DFT results

Task: estimate the r²SCAN+rVV10 result for Li4Ba2SrBi4 intermetallic (space group No. 71).
Answer: theoretical density 6.41 g/cm3, energy above the convex hull of competing phases -4 meV atom⁻¹, E_coh per atom 3.04 eV atom⁻¹ and electronic density of states at the Fermi level N(E_F) 0.13 per eV per atom

Q: What does r2SCAN give for Ni5PtZn2 intermetallic (space group No. 115)?
A: The theoretical density is 10.94 g/cm3, the energy above the convex hull of competing phases is 49 meV atom⁻¹, the E_coh per atom is 4.16 eV atom⁻¹ and the electronic density of states at the Fermi level N(E_F) is 0.73 per eV per atom.